Simulation summary

Q: What does transition-state theory on r2SCAN+rVV10 give for one CO2 molecule in regular-density glassy SiO$_{2}$ (structure created by bond switching) (at the migration bottleneck of one glass model, inside a ring with 8 Si and 8 O members, centred 2.11 Å from the nearest atom before gas insertion, tightest contact 2.44 Å from guest C to host O) (remark: not checked against measurements; the glass is a bond-switching model; may hold only below about 10^4 Pa; uncertain by an order of magnitude or more; a real film may be far more permeable)?
A: The cell-specific log10 permeability (mol/(m s Pa), dilute gas, T = 25 °C) is -28.9.